When the O atom (of those within 4 Å) whose 1s level changes most at an O vacancy (charge +2) in amorphous InGaZnO4 of low density (5.24 g/cm³) is calculated with r2SCAN with a full core hole (remark: such values missed their lab check; a learned potential made the glass; some sites aren't minima in HSE06; most sites include a lasting rearrangement of the glass), the shift of the onset of the O K-edge absorption (relative to the same atom without the defect, mean over the 3 sites where it's bonded to 1 Ga and 2 Zn) is -0.65 eV, the shift of the onset of the O K-edge absorption (relative to the same atom without the defect, mean over the 3 sites where it's bonded to 2 In and 1 Ga) is -0.15 eV, the shift of the onset of the O K-edge absorption (relative to the same atom without the defect, mean over the 3 sites where it's bonded to 2 In, 1 Ga and 1 Zn) is -0.16 eV, the shift of the onset of the O K-edge absorption (relative to the same atom without the defect, mean over the 4 sites where it's bonded to 2 In and 1 Zn) is -0.28 eV, the shift of the onset of the O K-edge absorption (relative to the same atom without the defect, mean over the 3 sites where it's bonded to 2 In and 2 Zn) is 0.29 eV and the shift of the onset of the O K-edge absorption (relative to the same atom without the defect, mean over the 5 sites where it's bonded to 1 In, 1 Ga and 1 Zn) is 0.08 eV.
We ran PBEsol on HSE06 geometries on a phosphorus–fluorine defect pair (P_N–F_N) in wurtzite GaN (charge +1, spin 1/2, about C1 symmetry, nucleus: P with 4 Ga at 2.22 to 2.25 Å, part of the defect, 2.23 Å from the atom with the most spin) (remark: this charge is never the stable one) and found that its net spin on the atom (in its Voronoi cell) is 0.029 electrons.
We ran HSE06 on r2SCAN geometries on an O atom (bonded to 2 In and 1 Zn; 3.21 Å from the defect) at interstitial H (charge +1; as a hydroxyl; nearest metals Zn at 2.2 Å, In at 2.6 Å, In at 2.7 Å, In at 2.7 Å and In at 2.9 Å) in a-In-Zn-O (cation ratio In:Zn = 1:1) (remark: such values missed their lab check; a learned potential made the glass) and found that its quadrupole coupling C_Q of ¹⁷O is 2.85 MHz.
We ran r2SCAN+rVV10 on the etch step *HfCl + HCl(g) → *HfCl-Cl + H (on 1 O), where Cl is shared with Hf (HCl splitting its H-Cl bond; once the site has reacted with 1 HCl) on bare monoclinic HfO2(-111) (1.31 nm² cell) and found that its zero-point correction to the adsorption energy before reaction is 0.03 eV.
We ran ωB97X-D3(BJ) on the gas-phase formation of Ti(CH₃CH₂O)Cl₃ and HCl from TiCl₄ and CH₃CH₂OH by protonolysis and found that its reaction entropy at 298 K and 1 bar is 1.4 J/(mol K) and its zero-point contribution to the reaction enthalpy is -10.8 kJ/mol.
When gaseous NbF5(CO) (name: carbonylpentafluoroniobium) is calculated with G0W0@ωB97X-D3(BJ)//ωB97X-D3(BJ) (remark: not checked against measurements), the binding energy of occupied level 7 (counted from the highest, with levels of like energy grouped) is 17.9 eV, the binding energy of occupied level 8 (counted from the highest, with levels of like energy grouped) is 18.1 eV, the binding energy of occupied level 9 (counted from the highest, with levels of like energy grouped) is 18.4 eV, the binding energy of occupied level 10 (counted from the highest, with levels of like energy grouped) is 21.2 eV, the binding energy of occupied level 11 (counted from the highest, with levels of like energy grouped) is 35.8 eV and the binding energy of occupied level 12 (counted from the highest, with levels of like energy grouped) is 37.1 eV.
When thermal ALD of TiSi on Si-terminated TiSi(210) (axes b < c < a) from TiCpCl3, then SiCl4, then H2 (doses: 10 Pa for 2 s then 100 Pa for 10 s then 100 Pa for 10 s, with 5 s purges) is calculated with a mean-field microkinetic model on r2SCAN+rVV10//rev-vdW-DF2 (worse than guessing on published processes) (remark: this model missed its lab check; the model has no sink for the precursor's carbon, so any that stays limits growth; some by-products' volatility is assumed; no growth of TiSi, with solid TiCl3 favoured; that may be false, as this functional puts deposition too far uphill), the net Si growth per cycle (100 °C) is 0.00 atoms/nm² and the net Ti growth per cycle (100 °C) is 0.00 atoms/nm².
When an O atom (bonded to 2 In and 1 Ga; 2.18 Å from the defect) at an O vacancy holding one H (charge -1; as H on metal; the missing O was bonded to 1 In and 3 Ga; nearest metals In at 1.5 Å, Ga at 1.7 Å, Ga at 2.1 Å, Ga at 2.7 Å and Ga at 3.0 Å) in amorphous In-Ga oxide (In:Ga = 1:1) is calculated with r²SCAN (remark: such values missed their lab check; a learned potential made the glass; metals trap two of the electrons, and in HSE06 such forms are almost never as stable as charge +1; includes a lasting rearrangement of the glass; the sign means little, as η is near 1), the quadrupole coupling C_Q of ¹⁷O is -5.66 MHz and the field-gradient asymmetry η is 0.91.
We ran RPBE + dilute-defect thermodynamics on one added atom of silicon in orthorhombic PdSi [No. 62] (having replaced one Pd by kick-out, that Pd pushed off its site) (remark: not checked against measurements) and found that its effective formation energy at low temperature (stoichiometric crystal) is 2.22 eV.
When SiH₃/C54-TiSi₂(111) (Si termination, C₆H₆ precoverage 1.7 nm⁻²) (slab area 1.82 × 10⁻¹⁴ cm² per cell) is calculated with RPBE//rev-vdW-DF2 (remark: the same calculation in rev-vdW-DF2 missed its lab check on clean surfaces; the clean surface's cell may differ in width), the change in adsorption energy from the clean surface (positive if weaker) is 0.03 eV.
When C on Al's site next to La on Al's site in alpha-Al2O3 [R-3c] (charge +1, atom: O with 1 C at 1.29 Å, 1 Al at 2.02 Å and 1 La at 2.58 Å, 1.3 Å from the defect) is calculated with HSE06 ΔSCF on r2SCAN geometries (remark: such values missed their lab check), the core-level O 1s binding-energy shift (relative to the perfect crystal) is 2.86 eV.
We ran RPBE//r2SCAN+rVV10 on the reaction O(surface) + 1/2 S2(g) → S(surface) + 1/2 O2(g) on initially bare α-MoO3(010), after replacing 0.8 O per nm² by S (periodic surface cell, 1.29 nm² in area) (remark: not checked against measurements; the slab may be too thin) and found that its mean reaction energy (from zero up to this coverage) is 1.66 eV.